We ran r²SCAN on AuMg<sub>6</sub>Sn (space group #123) (remark: metallic, and in good metals electrons carry most of the heat) and found that its Pugh's ratio B/G is 2.04, its v<sub>l</sub> is 4.40 km/s, its transverse elastic wave velocity v<sub>t</sub> is 2.40 km/s, its v<sub>m</sub> is 2.67 km/s, its Debye temp. is 291 K and its κ<sub>ph</sub>,min is 0.68 W/m-K.

We ran r²SCAN on La<sub>2</sub>Zn (space group #123) (remark: metallic, and in good metals electrons carry most of the heat) and found that its Pugh's ratio B/G is 1.58, its v<sub>l</sub> is 3.27 km/s, its transverse elastic wave velocity v<sub>t</sub> is 1.92 km/s, its v<sub>m</sub> is 2.13 km/s, its Debye temp. is 203 K and its κ<sub>ph</sub>,min is 0.41 W/m-K.

We ran r²SCAN on FeTeSe (space group P2/m) and found that its Pugh's ratio B/G is 1.69, its v<sub>l</sub> is 3.68 km/s, its transverse elastic wave velocity v<sub>t</sub> is 2.12 km/s, its v<sub>m</sub> is 2.35 km/s, its Debye temp. is 246 K and its κ<sub>ph</sub>,min is 0.54 W/m-K.

When K<sub>2</sub>MnP<sub>2</sub>S<sub>6</sub> (space group #14) is calculated with r2SCAN+rVV10, the Pugh's ratio B/G is 1.90, the v<sub>l</sub> is 3.94 km/s, the transverse elastic wave velocity v<sub>t</sub> is 2.19 km/s, the v<sub>m</sub> is 2.44 km/s, the Debye temp. is 252 K and the κ<sub>ph</sub>,min is 0.56 W/m-K.

We ran r2SCAN+U on CuFeAu2O6 (space group C2/c) and found that its Pugh's ratio B/G is 2.06, its v<sub>l</sub> is 5.13 km/s, its transverse elastic wave velocity v<sub>t</sub> is 2.79 km/s, its v<sub>m</sub> is 3.11 km/s, its Debye temp. is 409 K and its κ<sub>ph</sub>,min is 1.2 W/m-K.

When In<sub>2</sub>MgS<sub>4</sub> (space group #121) is calculated with r2SCAN+rVV10, the Pugh's ratio B/G is 2.11, the v<sub>l</sub> is 4.07 km/s, the transverse elastic wave velocity v<sub>t</sub> is 2.19 km/s, the v<sub>m</sub> is 2.45 km/s, the Debye temp. is 250 K and the κ<sub>ph</sub>,min is 0.55 W/m-K.

We ran r²SCAN on BiZn2VO6 (space group P-1) and found that its Pugh's ratio B/G is 2.47, its v<sub>l</sub> is 4.53 km/s, its transverse elastic wave velocity v<sub>t</sub> is 2.32 km/s, its v<sub>m</sub> is 2.60 km/s, its Debye temp. is 329 K and its κ<sub>ph</sub>,min is 0.92 W/m-K.

We ran r2SCAN+rVV10 on cubic perovskite RbPbCl3 (space group Pm-3m) and found that its Pugh's ratio B/G is 2.63, its v<sub>l</sub> is 3.23 km/s, its transverse elastic wave velocity v<sub>t</sub> is 1.62 km/s, its v<sub>m</sub> is 1.82 km/s, its Debye temp. is 165 K and its κ<sub>ph</sub>,min is 0.33 W/m-K.

When In2Ga9Al (space group P4/mmm) is calculated with r²SCAN (remark: metallic, and in good metals electrons carry most of the heat), the Pugh's ratio B/G is 4.50, the v<sub>l</sub> is 3.31 km/s, the transverse elastic wave velocity v<sub>t</sub> is 1.37 km/s, the v<sub>m</sub> is 1.55 km/s, the Debye temp. is 171 K and the κ<sub>ph</sub>,min is 0.46 W/m-K.

When K3HoSi2O7 (space group P63/mcm) is calculated with r²SCAN, the Pugh's ratio B/G is 1.88, the v<sub>l</sub> is 6.69 km/s, the transverse elastic wave velocity v<sub>t</sub> is 3.73 km/s, the v<sub>m</sub> is 4.16 km/s, the Debye temp. is 498 K and the κ<sub>ph</sub>,min is 1.3 W/m-K.

We ran r²SCAN on CuGa<sub>3</sub>Hf<sub>2</sub> (space group #8) (remark: metallic, and in good metals electrons carry most of the heat) and found that its Pugh's ratio B/G is 1.87, its v<sub>l</sub> is 4.66 km/s, its transverse elastic wave velocity v<sub>t</sub> is 2.61 km/s, its v<sub>m</sub> is 2.90 km/s, its Debye temp. is 340 K and its κ<sub>ph</sub>,min is 0.85 W/m-K.

We ran r²SCAN on Mn2FeCo2IrAl2 (space group P-4m2) (remark: metallic, and in good metals electrons carry most of the heat) and found that its Pugh's ratio B/G is 1.55, its v<sub>l</sub> is 5.82 km/s, its transverse elastic wave velocity v<sub>t</sub> is 3.42 km/s, its v<sub>m</sub> is 3.79 km/s, its Debye temp. is 488 K and its κ<sub>ph</sub>,min is 1.3 W/m-K.

We ran r²SCAN on AlNi<sub>6</sub>Sn (space group #123) (remark: metallic, and in good metals electrons carry most of the heat) and found that its Pugh's ratio B/G is 2.09, its v<sub>l</sub> is 5.99 km/s, its transverse elastic wave velocity v<sub>t</sub> is 3.24 km/s, its v<sub>m</sub> is 3.61 km/s, its Debye temp. is 473 K and its κ<sub>ph</sub>,min is 1.3 W/m-K.

We ran r²SCAN on TiMnRhGe (space group F-43m) and found that its Pugh's ratio B/G is 1.91, its v<sub>l</sub> is 6.55 km/s, its transverse elastic wave velocity v<sub>t</sub> is 3.64 km/s, its v<sub>m</sub> is 4.06 km/s, its Debye temp. is 512 K and its κ<sub>ph</sub>,min is 1.4 W/m-K.

We ran r²SCAN on N<sub>2</sub>TiZn (space group #122) and found that its Pugh's ratio B/G is 2.72, its v<sub>l</sub> is 7.23 km/s, its transverse elastic wave velocity v<sub>t</sub> is 3.59 km/s, its v<sub>m</sub> is 4.03 km/s, its Debye temp. is 524 K and its κ<sub>ph</sub>,min is 1.5 W/m-K.

When AuNbNiTi (space group #99) is calculated with r²SCAN (remark: metallic, and in good metals electrons carry most of the heat), the Pugh's ratio B/G is 2.41, the v<sub>l</sub> is 5.13 km/s, the transverse elastic wave velocity v<sub>t</sub> is 2.65 km/s, the v<sub>m</sub> is 2.97 km/s, the Debye temp. is 355 K and the κ<sub>ph</sub>,min is 0.93 W/m-K.

We ran r²SCAN on InZr<sub>8</sub> (space group #139) (remark: metallic, and in good metals electrons carry most of the heat) and found that its Pugh's ratio B/G is 2.28, its v<sub>l</sub> is 4.68 km/s, its transverse elastic wave velocity v<sub>t</sub> is 2.46 km/s, its v<sub>m</sub> is 2.75 km/s, its Debye temp. is 288 K and its κ<sub>ph</sub>,min is 0.66 W/m-K.

We ran r2SCAN+rVV10 on CuPt-ordered As<sub>2</sub>GaIn and found that its Pugh's ratio B/G is 1.84, its v<sub>l</sub> is 4.53 km/s, its transverse elastic wave velocity v<sub>t</sub> is 2.54 km/s, its v<sub>m</sub> is 2.83 km/s, its Debye temp. is 287 K and its κ<sub>ph</sub>,min is 0.62 W/m-K.

When TlTbS2 (space group R-3m) is calculated with r2SCAN+rVV10, the Pugh's ratio B/G is 1.75, the v<sub>l</sub> is 3.68 km/s, the transverse elastic wave velocity v<sub>t</sub> is 2.10 km/s, the v<sub>m</sub> is 2.33 km/s, the Debye temp. is 235 K and the κ<sub>ph</sub>,min is 0.50 W/m-K.

We ran r²SCAN on Li<sub>2</sub>NbO<sub>3</sub> (space group #71) (remark: metallic, and in good metals electrons carry most of the heat) and found that its Pugh's ratio B/G is 1.48, its v<sub>l</sub> is 7.78 km/s, its transverse elastic wave velocity v<sub>t</sub> is 4.64 km/s, its v<sub>m</sub> is 5.13 km/s, its Debye temp. is 731 K and its κ<sub>ph</sub>,min is 2.2 W/m-K.

We ran r²SCAN on Mn<sub>3</sub>Rh<sub>4</sub>Sb (space group #139) (remark: metallic, and in good metals electrons carry most of the heat) and found that its Pugh's ratio B/G is 2.05, its v<sub>l</sub> is 5.57 km/s, its transverse elastic wave velocity v<sub>t</sub> is 3.03 km/s, its v<sub>m</sub> is 3.38 km/s, its Debye temp. is 411 K and its κ<sub>ph</sub>,min is 1.1 W/m-K.

We ran r2SCAN+rVV10 on C<sub>28</sub>H<sub>20</sub>Cl<sub>6</sub>FeN<sub>4</sub> (space group #2) and found that its Pugh's ratio B/G is 2.04, its v<sub>l</sub> is 3.49 km/s, its transverse elastic wave velocity v<sub>t</sub> is 1.90 km/s, its v<sub>m</sub> is 2.12 km/s, its Debye temp. is 282 K and its κ<sub>ph</sub>,min is 0.81 W/m-K.

We ran r²SCAN on Fe<sub>2</sub>Ti<sub>3</sub>Zn (space group #123) (remark: metallic, and in good metals electrons carry most of the heat) and found that its Pugh's ratio B/G is 1.75, its v<sub>l</sub> is 5.76 km/s, its transverse elastic wave velocity v<sub>t</sub> is 3.28 km/s, its v<sub>m</sub> is 3.64 km/s, its Debye temp. is 450 K and its κ<sub>ph</sub>,min is 1.2 W/m-K.

We ran r²SCAN on Cu<sub>2</sub>La<sub>3</sub>Zn<sub>9</sub> (space group #71) (remark: metallic, and in good metals electrons carry most of the heat) and found that its Pugh's ratio B/G is 2.53, its v<sub>l</sub> is 3.98 km/s, its transverse elastic wave velocity v<sub>t</sub> is 2.03 km/s, its v<sub>m</sub> is 2.27 km/s, its Debye temp. is 254 K and its κ<sub>ph</sub>,min is 0.63 W/m-K.